When half-Heusler titanium nickel tin [No. 216] is calculated with SevenNet-0 (machine-learned potential), the G_VRH is 34.91 GPa, the polycrystalline Young's modulus (Hill) is 95.70 GPa, the elastic modulus C11 is 186.4 GPa, the elastic modulus C12 is 91.51 GPa, the elastic modulus C44 is 28.37 GPa and the Hill-averaged Poisson ratio is 0.370. In the lab, TiNiSn (F-43m) shows a shear modulus of 67.5 GPa (half-Heusler, isotropic polycrystal, printed as c44, RUS), a Young's modulus of 171.6 GPa (half-Heusler, polycrystal, hot-pressed, RUS) and a Poisson's ratio of 0.271 (half-Heusler, polycrystal, RUS). We ran PET-OMat-S (machine-learned potential) on Ni5Si [No. 65] and found that its G_VRH is 81.20 GPa, its polycrystalline Young's modulus (Hill) is 215.6 GPa, its Hill-averaged Poisson ratio is 0.327, its vL (polycrystal) is 6.172 km/s, its transverse sound velocity vt of the polycrystalline aggregate is 3.126 km/s and its Debye characteristic temperature from elastic data is 473.3 K. We ran PET-OMAD-S (machine-learned potential) on Ag3BrI2 [No. 44] and found that its G_VRH is 4.26 GPa, its polycrystalline Young's modulus (Hill) is 12.23 GPa, its Hill-averaged Poisson ratio is 0.437, its vL (polycrystal) is 2.589 km/s, its transverse sound velocity vt of the polycrystalline aggregate is 0.867 km/s and its Debye characteristic temperature from elastic data is 92.37 K. We ran PET-MAD-S 1.6 (machine-learned potential) on ZrV2WN2 [I-4m2] and found that its G_VRH is 117.7 GPa, its polycrystalline Young's modulus (Hill) is 305.1 GPa, its max. Γ phonon freq. (computed cell) is 633.5 cm-1, its relative energy vs. P4mm ordering is -97.29 meV/atom, its Hill-averaged Poisson ratio is 0.296 and its vL (polycrystal) is 6.555 km/s. We ran PET-OMat-S (machine-learned potential) on MgMnIn4Se8 [No. 160] (remark: not the ground state) and found that its G_VRH is 16.90 GPa, its polycrystalline Young's modulus (Hill) is 45.53 GPa, its elastic modulus C11 is 83.72 GPa, its elastic modulus C12 is 38.73 GPa, its elastic modulus C13 is 30.77 GPa and its elastic modulus C33 is 80.14 GPa. When SrCrFeP2 [No. 119] is calculated with HSE06 (remark: doubtful), the G_VRH is 41.23 GPa, the polycrystalline Young's modulus (Hill) is 94.78 GPa, the elastic modulus C11 is 104.5 GPa, the elastic modulus C12 is -12.73 GPa, the elastic modulus C13 is 33.42 GPa and the elastic modulus C33 is 99.16 GPa. When Y5NbZn6 [No. 71] is calculated with PET-MAD-S 1.6 (machine-learned potential), the G_VRH is 25.12 GPa, the polycrystalline Young's modulus (Hill) is 67.27 GPa, the Hill-averaged Poisson ratio is 0.339, the vL (polycrystal) is 4.127 km/s, the transverse sound velocity vt of the polycrystalline aggregate is 2.037 km/s and the Debye characteristic temperature from elastic data is 245.8 K. When ordered In0.8Ga0.2Sb [No. 82] is calculated with PET-OMat-S (machine-learned potential), the G_VRH is 18.59 GPa, the polycrystalline Young's modulus (Hill) is 47.91 GPa, the elastic modulus C11 is 58.01 GPa, the elastic modulus C12 is 25.03 GPa, the elastic modulus C13 is 30.01 GPa and the elastic modulus C33 is 53.82 GPa. We ran PET-OMAD-S (machine-learned potential) on WTiSi2C4 [No. 156] (ordered P3m1 structure with 30% unlike-atom pairs) and found that its G_VRH is 75.92 GPa, its polycrystalline Young's modulus (Hill) is 202.5 GPa, its elastic modulus C11 is 338.1 GPa, its elastic modulus C12 is 129.7 GPa, its elastic modulus C13 is 123.4 GPa and its elastic modulus C33 is 398.3 GPa. We ran MACE-MPA-0 (machine-learned potential) on Li3NbO8 [No. 121] and found that its G_VRH is 26.66 GPa, its polycrystalline Young's modulus (Hill) is 69.34 GPa, its elastic modulus C11 is 124.9 GPa, its elastic modulus C12 is 47.05 GPa, its elastic modulus C13 is 33.88 GPa and its elastic modulus C33 is 69.29 GPa. When Na2HgSiSe3Te [No. 8] is calculated with PET-MAD-S 1.6 (machine-learned potential), the G_VRH is 10.69 GPa, the polycrystalline Young's modulus (Hill) is 28.15 GPa, the Hill-averaged Poisson ratio is 0.317, the vL (polycrystal) is 2.898 km/s, the transverse sound velocity vt of the polycrystalline aggregate is 1.502 km/s and the Debye characteristic temperature from elastic data is 164.8 K. We ran MACE-MPA-0 (machine-learned potential) on Zr4Ti2VBi [No. 38] and found that its G_VRH is 29.35 GPa, its polycrystalline Young's modulus (Hill) is 79.28 GPa, its Hill-averaged Poisson ratio is 0.351, its vL (polycrystal) is 4.187 km/s, its transverse sound velocity vt of the polycrystalline aggregate is 2.009 km/s and its Debye characteristic temperature from elastic data is 245.4 K. We ran PET-OMat-S (machine-learned potential) on FeCoNi5 [No. 160] and found that its G_VRH is 91.49 GPa, its polycrystalline Young's modulus (Hill) is 233.6 GPa, its elastic modulus C11 is 322.8 GPa, its elastic modulus C12 is 120.4 GPa, its elastic modulus C13 is 81.43 GPa and its elastic modulus C33 is 356.2 GPa. We ran PBEsol on Ba2MnMoO6 [No. 225] (remark: doubtful: the k-mesh, or the interpolation on it, may be too coarse) and found that its G_VRH is 44.10 GPa, its polycrystalline Young's modulus (Hill) is 113.8 GPa, its elastic modulus C11 is 107.8 GPa and its elastic modulus C12 is 82.13 GPa. We ran MACE-MPA-0 (machine-learned potential) on MgAl2Se4 [Ama2] and found that its G_VRH is 19.60 GPa, its polycrystalline Young's modulus (Hill) is 49.67 GPa, its max. Γ phonon freq. (computed cell) is 386.6 cm-1, its relative energy vs. I-4 ordering is 39.55 meV/atom, its Hill-averaged Poisson ratio is 0.267 and its vL (polycrystal) is 4.157 km/s. When ordered Mg0.25Cd0.75Se0.25Te0.75 [No. 156] is calculated with PET-MAD-S 1.6 (machine-learned potential), the G_VRH is 11.20 GPa, the polycrystalline Young's modulus (Hill) is 30.63 GPa, the elastic modulus C11 is 54.03 GPa, the elastic modulus C12 is 32.21 GPa, the elastic modulus C13 is 27.93 GPa and the elastic modulus C33 is 64.53 GPa. When Hf7Ni6 [No. 166] is calculated with SevenNet-l3i5 (machine-learned potential), the G_VRH is 22.00 GPa, the polycrystalline Young's modulus (Hill) is 62.49 GPa, the elastic modulus C11 is 196.2 GPa, the elastic modulus C12 is 100.5 GPa, the elastic modulus C13 is 92.67 GPa and the elastic modulus C33 is 216.4 GPa. We ran MACE-MPA-0 (machine-learned potential) on CuAl3P2Se2 [No. 115] and found that its G_VRH is 32.37 GPa, its polycrystalline Young's modulus (Hill) is 84.94 GPa, its elastic modulus C11 is 131.2 GPa, its elastic modulus C12 is 32.67 GPa, its elastic modulus C13 is 61.15 GPa and its elastic modulus C33 is 105.2 GPa. When Rh7Au [Fm-3m] is calculated with PET-OMat-S (machine-learned potential), the G_VRH is 110.3 GPa, the polycrystalline Young's modulus (Hill) is 282.6 GPa, the elastic modulus C11 is 322.2 GPa, the elastic modulus C12 is 162.6 GPa, the elastic modulus C44 is 136.9 GPa and the Hill-averaged Poisson ratio is 0.282. We ran MACE-MPA-0 (machine-learned potential) on CuCoSnSe4 [Imma] and found that its G_VRH is 27.40 GPa, its polycrystalline Young's modulus (Hill) is 72.10 GPa, its Hill-averaged Poisson ratio is 0.316, its vL (polycrystal) is 4.031 km/s, its transverse sound velocity vt of the polycrystalline aggregate is 2.091 km/s and its Debye characteristic temperature from elastic data is 252.2 K. We ran MACE-MPA-0 (machine-learned potential) on Pt2B [P63/mmc] and found that its G_VRH is 20.02 GPa, its polycrystalline Young's modulus (Hill) is 58.10 GPa, its elastic modulus C11 is 204.2 GPa, its elastic modulus C12 is 187.9 GPa, its elastic modulus C13 is 173.1 GPa and its elastic modulus C33 is 359.2 GPa. When Ni6GaAl5 [No. 65] is calculated with SevenNet-0 (machine-learned potential), the G_VRH is 32.42 GPa, the polycrystalline Young's modulus (Hill) is 91.43 GPa, the Hill-averaged Poisson ratio is 0.410, the vL (polycrystal) is 5.777 km/s, the transverse sound velocity vt of the polycrystalline aggregate is 2.253 km/s and the Debye characteristic temperature from elastic data is 331.6 K. When W2IrPt [Pmmm] is calculated with MACE-MPA-0 (machine-learned potential), the G_VRH is 193.2 GPa, the polycrystalline Young's modulus (Hill) is 488.5 GPa, the Hill-averaged Poisson ratio is 0.264, the vL (polycrystal) is 5.429 km/s, the transverse sound velocity vt of the polycrystalline aggregate is 3.074 km/s and the Debye characteristic temperature from elastic data is 409.7 K. When CrAl4 [I4/m] is calculated with PET-OMat-S (machine-learned potential), the G_VRH is 48.36 GPa, the polycrystalline Young's modulus (Hill) is 124.8 GPa, the elastic modulus C11 is 173.9 GPa, the elastic modulus C12 is 64.37 GPa, the elastic modulus C13 is 85.95 GPa and the elastic modulus C33 is 100.9 GPa. When Sc4CSeS [No. 74] is calculated with PET-MAD-S 1.6 (machine-learned potential), the G_VRH is 72.05 GPa, the polycrystalline Young's modulus (Hill) is 167.3 GPa, the Hill-averaged Poisson ratio is 0.161, the vL (polycrystal) is 6.997 km/s, the transverse sound velocity vt of the polycrystalline aggregate is 4.447 km/s and the Debye characteristic temperature from elastic data is 538.8 K. We ran GFN1-xTB (tight binding) on TaPd8 [No. 139] and found that its G_VRH is 45.84 GPa, its polycrystalline Young's modulus (Hill) is 125.9 GPa, its elastic modulus C11 is 240.6 GPa, its elastic modulus C12 is 116.1 GPa, its elastic modulus C13 is 144.1 GPa and its elastic modulus C33 is 199.8 GPa. We ran r²SCAN on In6AsN5 [No. 157] and found that its G_VRH is 48.34 GPa, its polycrystalline Young's modulus (Hill) is 127.7 GPa, its elastic modulus C11 is 187.1 GPa, its elastic modulus C12 is 90.37 GPa, its elastic modulus C13 is 76.87 GPa and its elastic modulus C33 is 206.4 GPa. When Hf2PtNiSi2 [R3m] (on the lattice of Ti2PtNiSi2) is calculated with PET-OMat-S (machine-learned potential), the G_VRH is 97.54 GPa, the polycrystalline Young's modulus (Hill) is 257.9 GPa, the elastic modulus C11 is 366.1 GPa, the elastic modulus C12 is 186.8 GPa, the elastic modulus C13 is 172.1 GPa and the elastic modulus C33 is 382.3 GPa. When LiAg2SbSe4 [No. 111] is calculated with PET-OMat-S (machine-learned potential), the G_VRH is 4.92 GPa, the polycrystalline Young's modulus (Hill) is 12.66 GPa, the elastic modulus C11 is 20.55 GPa, the elastic modulus C12 is 7.71 GPa, the elastic modulus C13 is 3.91 GPa and the elastic modulus C33 is 17.67 GPa. We ran PET-OMat-S (machine-learned potential) on Nb2VSi2 [No. 127] and found that its G_VRH is 110.2 GPa, its polycrystalline Young's modulus (Hill) is 276.5 GPa, its elastic modulus C11 is 307.8 GPa, its elastic modulus C12 is 131.0 GPa, its elastic modulus C13 is 128.9 GPa and its elastic modulus C33 is 295.0 GPa. We ran N12 on ordered HgS0.75Se0.25 [No. 115] and found that its G_VRH is 16.31 GPa, its polycrystalline Young's modulus (Hill) is 44.38 GPa, its elastic modulus C11 is 81.14 GPa, its elastic modulus C12 is 30.75 GPa, its elastic modulus C13 is 47.08 GPa and its elastic modulus C33 is 64.55 GPa. When TbPtAs [No. 216] is calculated with PET-OMat-S (machine-learned potential), the G_VRH is 37.94 GPa, the polycrystalline Young's modulus (Hill) is 101.4 GPa, the elastic modulus C11 is 149.2 GPa, the elastic modulus C12 is 80.21 GPa, the elastic modulus C44 is 40.42 GPa and the Hill-averaged Poisson ratio is 0.336.